Computed values

1. YMgAu2Sn2 (P-4m2): r2SCAN meta-GGA net magnetic moment μ 0.00 μ_B/atom